Simulation summary

r²SCAN run on Zr3Tc2Hg (space group P4/mmm) finished: theoretical bandgap energy = 0.00 eV
r²SCAN run on Ac2Zr3O9 (space group P-3c1) finished: magnetic moment = 0.00 μB/atom
r²SCAN run on Li2Si2O5 (space group Ccc2), temperature: 300 finished: phonon thermal conductivity κ_ph in the direction where it is highest, from the Boltzmann equation with r2SCAN at 300 K = 10.31 W m⁻¹ K⁻¹, isotopically pure average lattice thermal conductivity at 300 K (r2SCAN, BTE) = 8.62 W m⁻¹ K⁻¹, four-phonon contribution to the total scattering rate of heat-carrying phonons at 300 K (BTE, r2SCAN) = 16 %, mean free path above which phonons carry half of the heat at 300 K (Boltzmann transport, r²SCAN) = 73.9 nm
r²SCAN run on ThC3 (space group C2/m) finished: mass per unit volume = 6.73 g/cm^3, formation energy with respect to competing phases = 238 meV atom⁻¹, cohesive energy = 7.25 eV atom⁻¹